First-principles data

PBEsol run on BaGd2CoO5 [Immm, #71] finished: density of states N(E) averaged over approximately EF ± 0.4 eV = 0.194 states/eV per atom, DOS spin polarization near EF = -39.27 %, maximum spin magnetic moment on a single atom = 6.839 Bohr magnetons